Computed values

Ta₂VC₃ (P4/nmm) | HSE06 hybrid DFT | lowest optical phonon at the zone centre (negative if imaginary) 86.08 cm⁻¹
SnZn₃SSe₃ (P3m1) | MACE-MPA-0 (machine-learned potential) | volume 25.5 Å³/atom
Ru2AuGa4 (I4/mmm) | HSE06 hybrid DFT | lowest optical phonon at the zone centre (negative if imaginary) 18.81 cm⁻¹
aluminum nitride (P4₂/mnm), -1.5% strain applied along the [110] axis | r2SCAN meta-GGA | mean transverse strain 0.296 %